With GGA-PBEsol, we obtain for interstitial O at the coincidence interface of Si-terminated CoSi2(111) with Ru(0001) (one solute atom per 0.86 nm², matched at 7:13 surface cells, rotated by 5.2°, Ru strained by 2% and 2%) (remark: the same calculation in r2SCAN missed its lab check; an idealized interface, with no sites tried inside the Ru; the conductor would break within itself first) a Rice-Wang change in the work of separation per solute atom (negative if embrittling) (solute on the Ru fracture surface) of -1.54 eV.